crystal	space group	system	functional	result
orthorhombic Ta5Nb4	Fmmm, orthorhombic	-	PET-MAD-S 1.6 (machine-learned potential)	heat of formation 0.00 eV atom⁻¹
monoclinic In3Ga3N4As2	Cm, monoclinic	neutral indium vacancy (V_In) (next to 1 As and 3 N), 36-atom supercell	r2SCAN+D4	density of electronic states g(E) within roughly 0.4 eV on either side of the Fermi level 0.113 states/eV per atom
ScCoRhSn	Pmmm	-	r2SCAN+rVV10	density of electronic states g(E) within roughly 0.4 eV on either side of the Fermi level 0.306 states/eV per atom; spin polarization near EF 26.99 %; maximum local spin moment 1.309 Bohr magnetons; energy of mixing ΔE_mix (reference states: ScCo2Sn and ScRh2Sn, both in space group P4/mmm) -2.243 meV per atom
trigonal Mg3Nb6O11	P-3m1, trigonal	aluminum atom occupying a magnesium lattice site (Al_Mg) (6-fold site), 1/6 substitution	HSE	ΔE_sub 0.68 eV